Relaxed structures from a DFT study of Hf on La's site next to a vacancy of O in La2O3 (P-3m1)

They can include metastable forms and reference structures, such as a clean host or a free molecule. Learned potentials proposed many of the starting structures, and made any amorphous part.

A periodic cell (HfLa47O71, charge +3), relaxed in HSE06:
119
Lattice="0 13.5758 0 11.757 -6.7879 0 0 -6.7879 -12.2783" pbc="T T T"
O 11.756 -4.486 -11.543
O 3.932 -4.534 -11.368
O 7.822 2.254 -11.369
O 6.012 -7.875 -11.348
O 9.874 -7.899 -11.33
O -0.001 -4.648 -11.318
O 7.876 -4.459 -11.346
O 9.742 -1.209 -11.335
O 1.88 -1.111 -11.33
O 5.742 -1.088 -11.348
O 3.879 2.328 -11.345
O 2.013 5.579 -11.334
La 11.755 -9.201 -10.721
La 7.928 -9.08 -10.686
La 2.019 -5.717 -10.693
La 5.913 -5.598 -10.69
La 9.844 -5.611 -10.74
La 3.827 -2.291 -10.686
La 11.756 -2.29 -10.736
La 7.681 -2.191 -10.724
La 9.736 1.071 -10.694
La 1.911 1.177 -10.74
La 5.842 1.19 -10.69
La 4.074 4.596 -10.723
O 9.814 -10.224 -9.247
O 3.98 -6.784 -9.25
O 1.94 -3.435 -9.245
O 5.854 -3.36 -9.24
O 7.775 0.005 -9.25
O 5.901 3.428 -9.24
O 8.049 -6.659 -9.058
O 11.755 -6.319 -9.062
O 10.197 -3.618 -9.051
O 3.705 0.127 -9.057
O 1.558 3.17 -9.051
O -0.001 6.531 -9.059
Hf 11.756 -4.526 -7.88
La 3.921 -4.526 -7.683
La 5.882 -1.133 -7.685
La 7.833 2.261 -7.683
La 11.756 2.27 -7.665
La 5.872 5.655 -7.685
La 9.814 -7.8 -7.629
La 7.943 -4.562 -7.633
La 9.889 -1.214 -7.622
La 1.941 -1.014 -7.629
La 3.811 2.226 -7.633
La 1.866 5.574 -7.622
O 11.755 -9.009 -7.073
O 5.916 -5.641 -7.053
O 7.878 -2.28 -7.086
O 3.883 -2.236 -7.055
O 5.838 1.147 -7.053
O 3.877 4.507 -7.087
O 7.872 4.552 -7.056
O 9.81 1.09 -7.04
O 1.944 7.878 -7.04
O 10.17 -5.445 -6.806
O 11.756 -2.698 -6.797
O 1.585 1.342 -6.807
O 9.783 -7.909 -5.254
O 3.918 -4.528 -5.259
O 7.842 -4.542 -5.267
O 1.972 -1.122 -5.254
O 5.905 -1.146 -5.278
O 3.912 2.246 -5.267
O 7.837 2.26 -5.259
O 5.849 5.642 -5.278
O 9.82 -1.13 -5.247
O 11.756 2.297 -5.21
O 1.935 5.658 -5.247
La 11.756 -9.011 -4.601
La 5.876 -5.662 -4.604
La 3.933 -2.267 -4.6
La 7.841 -2.272 -4.603
La 5.878 1.126 -4.604
La 9.777 1.127 -4.596
La 3.913 4.515 -4.603
La 7.822 4.521 -4.6
La 1.977 7.915 -4.596
La 9.718 -5.696 -4.446
La 2.036 1.091 -4.447
La -0.001 4.582 -4.436
O 11.756 -6.556 -3.248
O 9.978 -3.521 -3.219
O 1.776 3.266 -3.219
O 5.934 -3.386 -3.074
O 11.756 -0.109 -3.097
O 3.888 0.041 -3.14
O 7.831 -0.035 -3.075
O 5.819 3.401 -3.074
O 3.924 6.753 -3.075
O 7.867 6.829 -3.14
O 9.732 3.448 -3.039
O 2.022 10.236 -3.038
La -0.001 9.105 -1.6
La 7.799 -4.549 -1.509
La 2.036 -1.176 -1.497
La 5.993 -1.12 -1.539
La 9.835 -1.1 -1.494
La -0.001 2.189 -1.51
La 3.955 2.238 -1.509
La 7.84 2.299 -1.537
La 9.719 5.612 -1.497
La 1.919 5.688 -1.494
La 5.761 5.668 -1.54
La 3.914 9.087 -1.537
O 11.756 4.603 -0.973
O 9.757 -5.702 -0.871
O 7.924 -2.291 -0.883
O 11.756 -2.333 -0.866
O 4.024 -2.216 -0.87
O 1.997 1.086 -0.871
O 5.901 1.145 -0.871
O 9.794 1.14 -0.944
O 3.83 4.497 -0.884
O 7.73 4.573 -0.871
O 1.96 7.927 -0.944
O 5.853 7.933 -0.871

A periodic cell (HfLa47O71, charge +1), relaxed in HSE06:
119
Lattice="0 13.5758 0 11.757 -6.7879 0 0 -6.7879 -12.2783" pbc="T T T"
O 9.818 -7.948 -11.387
O 3.772 -4.533 -11.449
O 7.836 -4.54 -11.378
O 1.938 -1.144 -11.396
O 5.911 -1.091 -11.406
O 9.798 -1.141 -11.402
O 0.003 2.255 -11.396
O 3.918 2.319 -11.377
O 7.881 2.258 -11.373
O 1.892 5.897 -11.383
O 5.841 -7.888 -11.313
O 0.305 -4.709 -11.293
Hf 2.143 -5.657 -10.985
La 11.755 -9.129 -10.754
La 3.959 -2.213 -10.782
La 7.833 -9.048 -10.727
La 9.804 -5.675 -10.737
La 5.84 -5.603 -10.741
La 7.843 -2.262 -10.733
La 11.753 -2.248 -10.727
La 1.971 1.13 -10.747
La 9.864 1.104 -10.701
La 5.895 1.165 -10.741
La 3.843 4.591 -10.741
O 3.53 -6.51 -9.509
O 9.89 -10.257 -9.26
O 5.835 -3.407 -9.319
O 3.914 0.023 -9.261
O 1.938 3.508 -9.294
O 7.875 -6.826 -9.195
O 11.754 -6.787 -9.175
O 9.809 -3.409 -9.21
O 7.864 0.007 -9.203
O 5.924 3.407 -9.181
O 11.594 -0.118 -9.073
La 9.864 -7.917 -7.695
La 3.884 -4.557 -7.715
La 7.836 -4.551 -7.71
La 11.728 -4.506 -7.696
La 9.776 -1.152 -7.679
La 5.852 -1.132 -7.715
La 1.955 -1.043 -7.676
La 7.843 2.22 -7.695
La 11.71 2.192 -7.666
La 3.946 2.333 -7.728
La 6.008 5.599 -7.69
La 1.876 5.712 -7.736
O 5.851 -5.702 -7.126
O 3.878 -2.278 -7.087
O 7.78 -2.3 -7.056
O 5.861 1.136 -7.064
O 1.98 1.213 -7.07
O 3.931 4.632 -7.142
O 9.792 -5.66 -7.03
O 0.051 -2.305 -7.046
O 11.747 -2.278 -6.997
O 9.764 1.106 -6.973
O 7.915 4.494 -7.033
O 1.935 7.93 -6.971
O 3.931 -4.53 -5.258
O 7.811 -4.548 -5.269
O 1.96 -1.08 -5.255
O 5.851 -1.124 -5.292
O 3.938 2.335 -5.297
O 5.943 5.643 -5.276
O 9.847 -7.917 -5.238
O 11.747 -4.535 -5.24
O 9.765 -1.16 -5.208
O 11.733 2.237 -5.192
O 7.829 2.253 -5.237
O 1.95 5.65 -5.242
La 5.861 -5.666 -4.613
La 9.783 -5.648 -4.59
La 0.031 -2.288 -4.606
La 3.912 -2.269 -4.622
La 7.789 -2.278 -4.6
La 11.744 -2.266 -4.586
La 5.866 1.132 -4.613
La 9.772 1.105 -4.561
La 1.984 1.183 -4.625
La 7.892 4.502 -4.577
La 3.937 4.587 -4.646
La 1.969 7.912 -4.576
O 5.84 -3.34 -3.08
O 7.775 -0.011 -3.054
O 3.932 0.06 -3.09
O 5.886 3.395 -3.057
O 9.785 3.405 -3.054
O 3.965 6.785 -3.134
O 1.984 10.224 -3.094
O 9.762 -3.436 -3.047
O 0.067 0.043 -2.992
O 1.976 3.347 -3.045
O 0.003 6.724 -3.024
O 7.884 6.798 -3.034
La 1.94 -1.107 -1.604
La 0.061 2.205 -1.56
La 3.95 2.312 -1.639
La 1.941 5.644 -1.551
La 5.91 5.686 -1.572
La 7.885 -4.523 -1.53
La 9.799 -1.162 -1.547
La 5.87 -1.104 -1.538
La 7.836 2.262 -1.545
La 11.754 2.254 -1.546
La 9.809 5.658 -1.542
La 3.935 9.093 -1.548
O 7.81 -2.25 -0.868
O 11.75 -2.341 -0.874
O 3.876 -2.216 -0.857
O 9.799 1.111 -0.905
O 5.858 1.161 -0.855
O 7.847 4.522 -0.891
O 3.944 4.562 -0.914
O 1.983 7.917 -0.915
O 5.883 7.958 -0.902
O 0.03 11.306 -0.891
O 9.863 -5.636 -0.839
O 2.055 1.13 -0.829

A periodic cell (HfLa47O71, charge +3), relaxed in DD-r2SCAN (22.5% exact exchange):
119
Lattice="0 13.59 0 11.7693 -6.795 0 0 -6.795 -12.2225" pbc="T T T"
O 0 2.297 -11.502
O 6.004 -7.892 -11.284
O 9.882 -7.91 -11.279
O 0 -4.642 -11.251
O 3.936 -4.541 -11.296
O 7.885 -4.472 -11.292
O 9.758 -1.211 -11.282
O 1.887 -1.115 -11.279
O 5.764 -1.097 -11.284
O 3.884 2.323 -11.292
O 7.833 2.254 -11.296
O 2.011 5.584 -11.282
La 9.856 -5.622 -10.697
La 0 -2.402 -10.661
La 7.705 -2.204 -10.666
La 1.913 1.173 -10.697
La 0 4.494 -10.693
La 4.064 4.59 -10.666
La 7.933 -9.083 -10.628
La 2.014 -5.729 -10.631
La 5.924 -5.612 -10.631
La 3.836 -2.288 -10.628
La 9.755 1.066 -10.631
La 5.845 1.183 -10.631
O 9.828 -10.212 -9.183
O 3.96 -6.806 -9.189
O 1.941 -3.417 -9.183
O 5.88 -3.378 -9.181
O 7.809 -0.011 -9.189
O 5.889 3.417 -9.181
O 8.039 -6.684 -9.034
O 10.207 -3.625 -9.017
O 3.73 0.111 -9.034
O 0 0.463 -9.026
O 1.562 3.17 -9.017
O 0 6.56 -9.036
Hf 0 2.261 -7.841
La 3.926 -4.535 -7.654
La 5.893 -1.141 -7.656
La 7.843 2.26 -7.654
La 5.876 5.654 -7.655
La 9.825 -7.821 -7.605
La 7.947 -4.568 -7.609
La 9.893 -1.214 -7.599
La 1.944 -1.026 -7.605
La 3.822 2.227 -7.609
La 1.876 5.581 -7.599
La 0 9.069 -7.636
O 7.891 -2.29 -7.054
O 3.878 4.505 -7.054
O 5.924 -5.654 -7.027
O 0 -2.221 -7.038
O 3.89 -2.241 -7.027
O 5.845 1.141 -7.027
O 9.823 1.088 -7.013
O 7.879 4.554 -7.027
O 1.946 7.883 -7.013
O 10.189 -5.448 -6.78
O 1.58 1.347 -6.781
O 0 4.083 -6.773
O 9.791 -7.915 -5.226
O 7.853 -4.554 -5.24
O 3.924 -4.537 -5.233
O 5.915 -1.153 -5.249
O 1.978 -1.12 -5.226
O 9.834 -1.136 -5.222
O 3.916 2.241 -5.24
O 7.845 2.258 -5.233
O 5.854 5.642 -5.249
O 1.935 5.659 -5.222
O 0 9.094 -5.183
La 5.881 -5.674 -4.577
La 3.939 -2.274 -4.574
La 7.854 -2.28 -4.574
La 0 -2.227 -4.57
La 5.888 1.121 -4.577
La 9.791 1.127 -4.569
La 3.915 4.515 -4.574
La 7.83 4.521 -4.574
La 1.978 7.922 -4.569
La 9.731 -5.703 -4.426
La 2.038 1.092 -4.426
La 0 4.583 -4.419
O 9.974 -3.518 -3.191
O 0 0.221 -3.221
O 1.795 3.277 -3.191
O 5.936 -3.399 -3.058
O 3.899 0.033 -3.114
O 7.839 -0.037 -3.063
O 5.833 3.396 -3.058
O 0 6.693 -3.089
O 3.93 6.758 -3.063
O 7.87 6.828 -3.114
O 9.747 3.445 -3.037
O 2.022 10.24 -3.037
La 0 9.104 -1.613
La 7.811 -4.555 -1.499
La 2.035 -1.175 -1.501
La 5.987 -1.125 -1.535
La 9.841 -1.11 -1.499
La 0 2.194 -1.494
La 3.958 2.24 -1.5
La 7.846 2.295 -1.539
La 9.734 5.62 -1.501
La 1.928 5.685 -1.499
La 5.782 5.67 -1.535
La 3.923 9.09 -1.539
O 9.804 1.134 -0.953
O 1.965 7.929 -0.953
O 0 11.396 -0.982
O 9.771 -5.708 -0.863
O 7.924 -2.294 -0.878
O 4.02 -2.225 -0.87
O 1.998 1.087 -0.863
O 5.906 1.141 -0.864
O 0 4.462 -0.867
O 3.845 4.501 -0.878
O 7.748 4.57 -0.87
O 5.863 7.936 -0.863

A periodic cell (HfLa47O71, charge +3), relaxed in r2SCAN:
119
Lattice="0 13.632 0 11.8057 -6.816 0 0 -6.816 -12.2535" pbc="T T T"
O 0 2.305 -11.533
O 6.025 -7.916 -11.312
O 9.912 -7.935 -11.307
O 0 -4.659 -11.278
O 3.948 -4.555 -11.328
O 7.909 -4.486 -11.322
O 9.788 -1.215 -11.31
O 1.893 -1.119 -11.307
O 5.78 -1.099 -11.312
O 3.896 2.33 -11.321
O 7.857 2.261 -11.328
O 2.017 5.601 -11.31
La 7.958 -9.113 -10.653
La 2.023 -5.746 -10.656
La 5.941 -5.628 -10.657
La 9.887 -5.639 -10.722
La 0 -2.41 -10.685
La 3.848 -2.297 -10.653
La 7.728 -2.211 -10.69
La 9.783 1.07 -10.656
La 1.918 1.177 -10.722
La 5.865 1.188 -10.657
La 0 4.508 -10.718
La 4.077 4.605 -10.69
O 9.856 -10.249 -9.211
O 3.976 -6.823 -9.216
O 1.949 -3.433 -9.21
O 5.894 -3.388 -9.208
O 7.829 -0.007 -9.216
O 5.911 3.428 -9.208
O 8.069 -6.702 -9.051
O 3.737 0.114 -9.051
O 0 0.465 -9.052
O 0 6.575 -9.053
O 10.239 -3.637 -9.042
O 1.567 3.179 -9.042
Hf 0 2.268 -7.862
La 3.938 -4.549 -7.674
La 5.909 -1.143 -7.677
La 7.867 2.267 -7.674
La 5.896 5.673 -7.677
La 0 9.095 -7.656
La 9.856 -7.842 -7.625
La 7.974 -4.582 -7.63
La 9.926 -1.22 -7.62
La 1.95 -1.026 -7.625
La 3.831 2.234 -7.63
La 1.879 5.596 -7.62
O 7.915 -2.296 -7.074
O 0 -2.229 -7.057
O 3.891 4.52 -7.074
O 5.943 -5.67 -7.044
O 3.901 -2.248 -7.046
O 5.863 1.146 -7.044
O 9.853 1.091 -7.031
O 7.905 4.568 -7.046
O 1.952 7.907 -7.031
O 10.222 -5.465 -6.797
O 1.584 1.351 -6.797
O 0 4.095 -6.79
O 7.879 -4.567 -5.253
O 5.932 -1.156 -5.263
O 3.927 2.249 -5.253
O 5.873 5.66 -5.263
O 9.823 -7.939 -5.24
O 3.936 -4.551 -5.245
O 1.982 -1.123 -5.24
O 9.865 -1.141 -5.235
O 7.87 2.265 -5.245
O 1.941 5.675 -5.235
O 0 9.121 -5.195
La 5.901 -5.691 -4.586
La 3.951 -2.28 -4.583
La 7.877 -2.287 -4.584
La 0 -2.234 -4.58
La 5.905 1.125 -4.586
La 9.82 1.128 -4.579
La 3.928 4.529 -4.584
La 7.855 4.536 -4.583
La 1.985 7.944 -4.579
La 9.764 -5.719 -4.437
La 2.041 1.097 -4.437
La 0 4.593 -4.429
O 10.004 -3.529 -3.197
O 0 0.219 -3.228
O 1.801 3.287 -3.197
O 5.955 -3.407 -3.067
O 3.911 0.033 -3.124
O 7.863 -0.039 -3.072
O 5.85 3.409 -3.067
O 0 6.711 -3.096
O 3.942 6.777 -3.072
O 7.894 6.849 -3.124
O 9.775 3.458 -3.042
O 2.03 10.274 -3.042
La 0 9.133 -1.62
La 7.836 -4.569 -1.507
La 2.042 -1.179 -1.506
La 6.007 -1.128 -1.54
La 9.873 -1.114 -1.504
La 0 2.199 -1.497
La 3.97 2.247 -1.507
La 7.871 2.303 -1.544
La 9.764 5.637 -1.506
La 1.933 5.702 -1.504
La 5.798 5.688 -1.54
La 3.935 9.119 -1.544
O 9.834 1.138 -0.957
O 1.971 7.954 -0.957
O 0 11.432 -0.984
O 9.801 -5.726 -0.864
O 7.95 -2.301 -0.88
O 4.035 -2.231 -0.871
O 2.004 1.09 -0.864
O 5.925 1.145 -0.867
O 0 4.474 -0.865
O 3.855 4.515 -0.88
O 7.771 4.585 -0.871
O 5.88 7.961 -0.867

A periodic cell (HfLa47O71, charge +1), relaxed in r2SCAN:
119
Lattice="0 13.632 0 11.8057 -6.816 0 0 -6.816 -12.2535" pbc="T T T"
O 9.857 -7.98 -11.355
O 3.774 -4.557 -11.405
O 11.803 -4.55 -11.368
O 1.945 -1.153 -11.358
O 5.929 -1.1 -11.372
O 9.837 -1.143 -11.374
O 5.86 -7.923 -11.28
O 7.862 -4.558 -11.348
O 3.93 2.326 -11.345
O 7.909 2.265 -11.344
O 1.898 5.92 -11.348
O 0.311 -4.729 -11.246
Hf 2.145 -5.689 -10.954
La 11.8 -9.166 -10.715
La 7.864 -9.089 -10.694
La 9.84 -5.698 -10.706
La 5.863 -5.631 -10.703
La 7.875 -2.271 -10.7
La 11.799 -2.257 -10.699
La 3.973 -2.228 -10.742
La 1.972 1.136 -10.713
La 9.9 1.11 -10.673
La 5.915 1.168 -10.707
La 3.858 4.605 -10.703
O 3.542 -6.545 -9.471
O 5.86 -3.423 -9.288
O 1.939 3.507 -9.269
O 9.909 -10.293 -9.237
O 7.899 -6.845 -9.179
O 11.801 -6.814 -9.161
O 9.844 -3.417 -9.191
O 3.928 0.024 -9.232
O 7.896 0.005 -9.184
O 5.938 3.418 -9.166
O 11.653 -0.109 -9.053
La 9.897 -7.951 -7.686
La 3.898 -4.58 -7.7
La 7.865 -4.568 -7.7
La 11.777 -4.522 -7.688
La 9.813 -1.157 -7.665
La 5.873 -1.137 -7.704
La 1.96 -1.047 -7.669
La 7.874 2.233 -7.685
La 11.759 2.197 -7.66
La 3.957 2.338 -7.718
La 6.019 5.627 -7.684
La 1.882 5.741 -7.724
O 5.872 -5.725 -7.108
O 3.89 -2.289 -7.078
O 5.884 1.14 -7.051
O 1.984 1.215 -7.055
O 3.941 4.648 -7.129
O 9.83 -5.683 -7.021
O 0.047 -2.317 -7.044
O 7.811 -2.307 -7.04
O 11.792 -2.286 -6.984
O 9.803 1.112 -6.961
O 7.936 4.517 -7.024
O 1.941 7.964 -6.948
O 7.842 -4.565 -5.251
O 5.871 -1.131 -5.274
O 3.95 2.341 -5.277
O 5.959 5.667 -5.259
O 9.883 -7.951 -5.226
O 11.795 -4.554 -5.225
O 3.946 -4.55 -5.234
O 9.802 -1.163 -5.189
O 1.963 -1.088 -5.239
O 11.777 2.247 -5.175
O 7.858 2.265 -5.22
O 1.954 5.673 -5.222
La 5.886 -5.689 -4.59
La 9.824 -5.672 -4.573
La 0.025 -2.298 -4.59
La 3.923 -2.278 -4.604
La 7.819 -2.286 -4.578
La 11.79 -2.276 -4.566
La 5.888 1.137 -4.595
La 1.987 1.183 -4.606
La 7.917 4.524 -4.56
La 3.947 4.602 -4.625
La 9.81 1.112 -4.54
La 1.972 7.945 -4.55
O 5.869 -3.359 -3.065
O 3.941 0.05 -3.077
O 3.974 6.809 -3.112
O 1.988 10.263 -3.082
O 9.807 -3.448 -3.039
O 11.804 -0.059 -3.015
O 0.058 0.041 -2.992
O 7.8 -0.01 -3.045
O 1.98 3.363 -3.032
O 5.906 3.41 -3.048
O 9.826 3.421 -3.046
O 7.91 6.826 -3.03
La 1.948 -1.115 -1.604
La 0.058 2.218 -1.557
La 3.959 2.319 -1.632
La 5.928 5.706 -1.571
La 7.91 -4.542 -1.532
La 9.838 -1.167 -1.548
La 5.889 -1.111 -1.535
La 7.862 2.271 -1.546
La 11.798 2.264 -1.55
La 1.949 5.666 -1.548
La 9.847 5.681 -1.547
La 3.946 9.126 -1.548
O 11.796 -2.351 -0.868
O 7.84 -2.26 -0.866
O 3.889 -2.228 -0.852
O 9.833 1.116 -0.907
O 7.877 4.541 -0.89
O 3.958 4.574 -0.906
O 1.986 7.948 -0.912
O 5.904 7.987 -0.899
O 0.026 11.355 -0.891
O 9.902 -5.658 -0.838
O 2.057 1.131 -0.823
O 5.875 1.165 -0.849
